Calculated properties

Crystal  Case  Method  Widest angle at cobalt between Co–C and Co–Cl bonds [degrees]
gaseous CoCl(CO)3⁻  doublet, anion of: tricarbonylchlorocobalt  ωB97X-D3(BJ)  114